- Y-Cd-Sn compound YCdSn$_{2}$ in Amm2, no. 38: PET-MAD-S 1.6 (machine-learned potential) lowest zone-center optical phonon frequency (negative if imaginary) -25.19 cm^-1
- Al2B2N3As in Pmm2: rVV10 lowest zone-center optical phonon frequency (negative if imaginary) 30.04 cm^-1
- ordered Cd$_{0.5}$Hg$_{0.5}$Se in P$\bar{4}$m2, no. 115: DFT (PBE) lowest zone-center optical phonon frequency (negative if imaginary) 29.16 cm^-1
- In$_{2}$GaAs$_{3}$ (indium gallium arsenide) in I$\bar{4}$m2, no. 119: PET-OMAD-S (machine-learned potential) lowest zone-center optical phonon frequency (negative if imaginary) 50.33 cm^-1